{"formula": "bare Ir(111)", "case": "band of the bend of CH bonded to two C and Pt (the 3rd highest in wavenumber of 4 such; one mode per cell) at the reacting site after the step Pt(MeCp)Me3 → C9H15Pt* + H* (Pt(MeCp)Me3 dissociates at a C-H bond of the ring's methyl), 1.0 nm² cell", "xc": "r²SCAN+rVV10", "remark": "not checked against measurements; the product may have lower forms", "infrared band strength per cell for out-of-plane polarisation [km/mol]": 0.0}
{"formula": "a-InGaZnO (In:Ga:Zn = 1:1:2)", "case": "O atom (bonded to 1 Ga and 3 Zn; 3.17 Å from the defect) at an O vacancy (charge +2; the missing O was bonded to 1 Ga and 3 Zn; nearest metals Zn at 2.1 Å, Zn at 2.3 Å, Ga at 2.9 Å, Zn at 2.9 Å and Zn at 3.4 Å)", "xc": "r²SCAN", "remark": "such values missed their lab check; a learned potential made the glass", "¹⁷O C_Q [MHz]": 3.79, "quadrupole asymmetry parameter η": 0.82}
{"formula": "BF3 on hydroxylated wurtzite ZnO(0001) (5.6 bridging OH/nm²)", "case": "molecular adsorption, coverage 0.92 nm⁻²", "xc": "r²SCAN+rVV10", "remark": "the slab has an unscreened polarization field; a bond of the surface opens", "shortest F(adsorbate)-Zn(surface) bond length [Å]": 2.09, "shortest B(adsorbate)-O(surface) bond length [Å]": 1.43, "largest B-F bond length change upon adsorption [Å]": 0.168}
{"formula": "structurally rearranged amorphous Si3N4 surface bearing NH2 and NH groups", "case": "one impact of a neutral 50 eV Ar atom, incident at 0° to the surface normal, trajectory 1.32 Å and 1.86 Å from two N atoms at depths of 3.1 Å and 2.8 Å below the top respectively, 0 K slab, snapshot at peak projectile force", "xc": "r²SCAN", "remark": "not checked against measurements; one trajectory, not a mean; a learned potential made the glass", "E_pot − E_pot(slab at rest, projectile at ∞) [eV]": 25.77}
{"formula": "Mo substituting for Si at the coincidence interface of C54 TiSi2(001) with Si-terminated 3C-SiC(111)", "case": "substituting for Si 1.3 Å from the interface plane, one solute atom per 0.59 nm², matched at 3:7 surface cells, rotated by 10.7°, SiC strained by 1.6% and 1%, with a the shortest axis and c the longest", "xc": "r²SCAN", "remark": "not checked against measurements; an idealized interface, with no sites tried inside the SiC", "impurity segregation energy with respect to a substitutional lattice site in bulk TiSi2 (negative if bound) [eV]": -2.05}
{"formula": "bare Ge(100), with buckled dimers (p(2×2))", "case": "band of the Mo-O stretch of O bonded to Mo (one mode per cell) at the reacting site before the step MoO2Cl* → MoO2* + Cl* (earlier: MoO2Cl2 dissociates at its bond to Cl), 1.3 nm² cell", "xc": "GGA-PBEsol", "⟨d⟩ of the stretching bonds [Å]": 1.686}
{"formula": "clean Rh(111)", "case": "ordered monolayer of the alkyne C14H26 (R-C≡CH → RCC* + ½ H2, R = dodecyl), molecular coverage 5.36 nm⁻², 1 per periodic cell", "xc": "r²SCAN+rVV10 on rev-vdW-DF2 geometries", "remark": "this kind of calculation missed its lab check; such changes were mostly too negative", "work function shift ΔΦ on coating [eV]": -1.46}
{"formula": "Ta_W defect in freestanding single-layer 2H-WS2 at +4% biaxial strain", "xc": "r²SCAN+rVV10 with spin–orbit coupling", "remark": "such values missed their lab check", "transition level ε(0/-) measured from the VBM [eV]": 0.47, "transition level ε(0/-) measured down from the CBM [eV]": 0.51, "charge-state transition energy E(0/-1) on the absolute vacuum scale [eV]": -5.20}
{"formula": "gallium zinc oxide (amorphous, 1 Ga per 1 Zn)", "case": "Zn atom (bonded to 4 O at 1.91 to 2.00 Å), quenched sample no. 3, free of defects", "xc": "LAK on r²SCAN geometries", "remark": "such values missed their lab check; a learned potential made the glass", "⁶⁷Zn quadrupole coupling constant (C_Q) [MHz]": -12.5}
{"formula": "HfZrO4", "sg": "Pc, No. 7", "case": "gallium at the hafnium position paired with carbon at the oxygen position (Ga_Hf–C_O), polar orthorhombic phase, Hf and Zr in alternate (001) planes, charge 0, spin 1/2, on the O site with 2 Hf and 1 Zr at a mean 2.11 Å, about C1 symmetry, nucleus: O with 1 Ga at 1.95 Å and 2 Zr at 2.02 to 2.10 Å, 2.96 Å from the atom with the most spin", "xc": "DD-PBE0 on HSE06 geometries", "remark": "this charge is never the stable one; the sign means little, as η is near 1", "CQ(¹⁷O) [MHz]": 1.57}
{"formula": "bare monoclinic ZrO2(-111)", "case": "surface O atom (bonded to 2 Zr, and to Si of the adsorbate; 0.2 Å above the adsorbate-free surface's top heavy atom) beside reacted SiH3Cl (split into SiH3 (on O) and Cl (on Zr)), coverage 0.75 per nm²", "xc": "r²SCAN on r²SCAN+rVV10 geometries", "remark": "other products may be lower", "Bader atomic charge q(O) in the electronic ground state [e]": -1.51, "Q_Bader of O (final state, incl. core-hole charge) [e]": -0.89}
{"formula": "Ge-O bond breaking by HF(aq) plus H3O⁺(aq) in GeO modeled as a Ge(OH)-OGeOH cluster", "case": "with 3 extra water molecules treated explicitly, 1 mol L⁻¹ preassembled etchant, via an associative pathway", "xc": "LC-ωPBE-D3(BJ)/SMD//B3LYP-D4", "remark": "this method missed its lab check; in ωB97M-V/SMD it lies below a neighboring minimum, so is no barrier from that side", "free energy of the H-transfer transition state TS3 relative to the isolated reactants at 25 °C [kJ/mol]": -39.2}
{"formula": "an extra Zn atom in amorphous ZrSiO4", "case": "charge +1, mean over cells' lowest sites", "xc": "r²SCAN", "remark": "a learned potential made the glass; charge or spin leaves the guest in some cells", "net Bader charge of Zn [e]": 1.08, "total magnetisation [Bohr magnetons]": 1}
{"formula": "rhombohedral BaTiO3", "case": "niobium at the barium position (Nb_Ba), using elemental reference phases for the atomic chemical potentials", "xc": "HSE", "remark": "a hybrid suits this metal reservoir poorly; not checked against measurements", "formation energy (EF = Eg/2) [eV]": 1.29, "equilibrium charge state for a mid-gap Fermi level [e]": 3, "ΔEf(q = +3) with the Fermi energy at the VBM [eV]": -4.95, "ΔEf(q = +2) with the Fermi energy at the VBM [eV]": -2.40, "ΔEf(q = +1) with the Fermi energy at the VBM [eV]": 1.18}
{"formula": "splitting of chemisorbed HCHO into adsorbed HCO and a hydrogen adatom on Al-terminated Ni2Al3(10-11)", "xc": "r²SCAN+rVV10//rev-vdW-DF2", "remark": "not checked against measurements", "energy of reaction with all species adsorbed separately [eV]": -0.37}
{"formula": "amorphous Ga2O3", "case": "O atom (bonded to 3 Ga; 3.26 Å from the defect) at interstitial H (charge -1; as H on metal; nearest metals Ga at 1.6 Å, Ga at 2.3 Å, Ga at 3.0 Å, Ga at 3.1 Å and Ga at 3.2 Å)", "xc": "r²SCAN", "remark": "such values missed their lab check; a learned potential made the glass; usually not the lowest form at this charge", "¹⁷O C_Q [MHz]": 6.15, "quadrupole asymmetry parameter η": 0.10}
{"formula": "bare Cu2O(111)", "case": "reacted SiHCl3 (split into Cl2HSi (on Cu and O) and Cl (on Cu)), coverage 0.81 per nm²", "xc": "r²SCAN on r²SCAN+rVV10 geometries", "remark": "another termination may be more stable; the surface is metastable, as it has a lower form; includes a rearrangement of the slab; other products may be lower", "change in vacuum level on adsorption (after minus before) [eV]": -0.05}
{"formula": "TiSi2", "sg": "Cmcm, No. 63", "case": "titanium-site vacancy paired with an interstitial nitrogen atom (V_Ti–N_i)", "xc": "PBEsol + defect scattering theory", "remark": "not checked against measurements", "isotropic average of the dilute-limit defect resistivity per at.% [μΩ cm per at.%]": 78.1}
{"formula": "clean bixbyite In2O3(111) surface", "case": "C atom (bonded to 3 H and C; one of 2 alike) of intact adsorbed acetylacetone (enol), surface coverage 0.56 nm⁻²", "xc": "r²SCAN ΔSCF on r²SCAN+rVV10 geometries", "remark": "not checked against measurements; at best metastable, as a reacted form is lower", "core-level shift of C 1s with respect to the C bonded to 3 H and C in gaseous acetylacetone, averaged over 2 such atoms [eV]": -1.37, "initial-state part of the C 1s shift (relative to C bonded to 3 H and C in gaseous Hacac, a mean over 2 such atoms) [eV]": -0.23, "final-state (screening) part of the C 1s shift (relative to C bonded to 3 H and C in gaseous Hacac, a mean over 2 such atoms) [eV]": -1.14}
{"formula": "gas-phase dissociative electron attachment e⁻ + CoCp(CO)(thf) → CoCp(CO)⁻ + THF", "case": "thf: tetrahydrofuran", "xc": "ωB97M-V//ωB97X-D3(BJ)", "remark": "not checked against measurements; a ground state's spin is unsure; spin-contaminated", "thermodynamic threshold energy at 0 K [eV]": -0.33}
{"formula": "the aqueous cleavage of the Ge-H bond of GeH(SiH3)2-H (a cluster model of SiGe) by water (helped by NH3)", "case": "3 further explicit waters, etchant at 1 mol/L, direct path with no adduct", "xc": "r²SCAN-D4/SMD//B3LYP-D4", "remark": "this method missed its lab check; the change with temperature is unreliable; ωB97M-V's barriers for Ge and SiGe are far above those from measured etch rates", "decadic logarithm of the Eyring–Polanyi rate per bond in s⁻¹ at 80 °C with etchant at 1 mol dm⁻³": -7.3}
{"formula": "a-InGaZnO4 (cooling rate 3 K/ps)", "case": "In atom (with a share of the trapped electrons; neighbours O at 2.09, 2.15, 2.29 and 2.33 Å; nearest metal In at 2.67 Å; 3.69 Å from the defect) at interstitial H (charge -1; as a hydroxyl; nearest metals Ga at 2.4 Å, Zn at 2.4 Å, In at 2.5 Å, In at 2.8 Å and Ga at 3.3 Å)", "xc": "HSE06 ΔSCF on r²SCAN geometries", "remark": "not checked against measurements; a learned potential made the glass; it may ionize in a larger cell; metals trap two of the electrons, and in HSE06 such forms are almost never as stable as charge +1; includes a lasting rearrangement of the glass; without the cell's charged background, about 0.2 eV higher per unit of positive charge", "In 3d core-level binding energy shift relative to the In average in the defect-free film [eV]": -0.71}
{"formula": "GaN", "case": "sulfur at the nitrogen position paired with fluorine at the nitrogen position (S_N–F_N), charge state +1", "xc": "r²SCAN", "remark": "such values missed their lab check", "initial-state N 1s BE shift vs. pristine bulk (one atom, 2.6 Å from defect center) [eV]": 0.49, "initial-state N 1s BE shift vs. pristine bulk (one atom, 2.7 Å from defect center) [eV]": 0.54, "initial-state N 1s BE shift vs. pristine bulk (one atom, 3.2 Å from defect center) [eV]": 0.16, "initial-state N 1s BE shift vs. pristine bulk (one atom, 3.4 Å from defect center) [eV]": 0.30, "initial-state N 1s BE shift vs. pristine bulk (one atom, 3.6 Å from defect center) [eV]": 0.66, "initial-state N 1s BE shift vs. pristine bulk (one atom, 4.1 Å from defect center) [eV]": 0.43}
{"formula": "Co(CH3N(CH3)CH2CHN(CH3)CH3)Cl2* on Co/Si-terminated CoSi2(110)", "xc": "rev-vdW-DF2", "remark": "some starts fell apart, so it may be short-lived", "d(C–C) in the adsorbate [Å]": 1.51, "adsorbate Co–N bond length [Å]": 2.06, "maximum Co–Cl bond distance in the adsorbate [Å]": 2.54}
{"formula": "sublimation 1/2 Al2(C11H23NO3)2(Me)2(s) → AlC12H26NO3(g) (C11H23NO3 has SMILES COCCN(CC(C)(C)[O-])CC(C)(C)[O-])", "case": "molecular crystal, space group P-1, Z = 1 in the primitive cell", "xc": "r²SCAN+rVV10//rev-vdW-DF2", "remark": "the same calculation in rev-vdW-DF2 missed its lab check on differences between like compounds", "static sublimation energy without vibrational contributions [kJ/mol]": 202.7, "ΔH_subl at T = 298 K [kJ/mol]": 195.8}
{"formula": "AlN", "case": "nitrogen-site vacancy paired with zinc at the aluminum position (V_N–Zn_Al), charge -1, spin 1/2, about Cs symmetry, nucleus: Al with 3 N at 1.90 to 1.94 Å, 3.11 Å from the atom with the most spin, mean of 2 alike", "xc": "r²SCAN on HSE06 geometries", "²⁷Al nuclear quadrupole coupling constant (NQCC) [MHz]": 6.20, "∫(ρ↑ − ρ↓) dV over the atom's Voronoi cell [electrons]": 0.171}
{"formula": "Si(100)-(2×1), with one Cl on each dimer atom", "case": "etch step Cl2(g) → Cl (on the site's neighbour Si and the site's own Sn) + Cl (on the site's own Sn), with the surface's Si-Sn (the named bond) parted (the first reaction of Cl2 near the Sn-Si back bond of (*Si)2SnCl2; once the site has reacted with 1 Cl2; Sn in place of the reacting Si atom), 1.18 nm² cell", "xc": "r²SCAN+rVV10", "remark": "includes the strain of a crowded layer; its k-points omit Γ, so the gap may be too wide", "vacuum-aligned HOMO level of the starting slab [eV]": -6.19, "vacuum-aligned LUMO level of the starting slab [eV]": -4.85}
{"formula": "rearranged form of amorphous HfO2 with F, then modified (added HF: 0.8 per nm²)", "case": "recoil ejection of H from the surface, outward normal impulse on the hydrogen atom, bound to 1 surface oxygen atom and recessed 2.64 Å from the highest atom, recoil energy 7.959 eV, one trajectory in a 1.19 nm² cell at 0 K", "xc": "r²SCAN molecular dynamics", "remark": "a learned potential made the glass", "potential energy change at 1.39 fs [eV]": 0.24, "potential energy change at 2.85 fs [eV]": 1.76, "potential energy change at 4.53 fs [eV]": 3.56, "potential energy change at 6.55 fs [eV]": 4.63, "potential energy change at 9.23 fs [eV]": 5.10, "potential energy change at 12.5 fs [eV]": 5.34}
{"formula": "single Mg adatom at a square-microfacet (A-type) step on the Os(0001) surface", "xc": "transition-state theory on r²SCAN+rVV10", "remark": "this method missed its lab check on barriers; only a scale, as the barrier is under 3 kT", "hopping rate per path for step descent at 250 °C [s⁻¹]": 1.5e+11, "hopping rate per path for step descent at 400 °C [s⁻¹]": 2.9e+11}
{"formula": "(100) surface of TiN, bare before 1.4 N per nm² were replaced by O", "case": "recoil ejection of O from the surface, individual trajectory of oxygen recoiling perpendicularly outward from 0.14 Å below the slab's highest atom, initial kinetic energy 8.929 eV, 5 O–Ti bonds to the surface, 0 K, 0.71 nm² cell", "xc": "r²SCAN molecular dynamics", "largest force drawing O back toward the surface [eV/Å]": 3.72, "oxygen height increase Δh at peak force [Å]": 1.96, "emission angle with respect to the normal at the moment the oxygen escapes the surface [degrees]": 0, "lateral kinetic energy of the O atom as it clears the surface [eV]": 0.00, "substrate kinetic energy as the oxygen atom escapes from the surface [eV]": 0.53, "largest displacement of any substrate atom when the oxygen atom breaks free of the surface [Å]": 0.13}
{"formula": "gallium zinc oxide (amorphous, 1 Ga per 2 Zn)", "case": "O atom (bonded to 1 Ga and 3 Zn at 1.86 to 2.13 Å), quenched sample no. 3, free of defects", "xc": "LAK on r²SCAN geometries", "remark": "such values missed their lab check; a learned potential made the glass", "¹⁷O C_Q [MHz]": 2.58}
{"formula": "Al2O3 (amorphous, bare surface)", "case": "surface Al atom (bonded to 4 O, and to Cl of the adsorbate; 1.0 Å below the adsorbate-free surface's top heavy atom) beside intact adsorbed BCl3, surface coverage 0.90 nm⁻²", "xc": "HSE06 ΔSCF on r²SCAN+rVV10 geometries", "remark": "its lab check passed, but had no case like this; one small patch, and a learned potential made the glass; at best metastable, as a reacted form is lower; a bond of the surface opens", "ΔBE(Al 2p3/2) vs. the substrate peak [eV]": 0.95}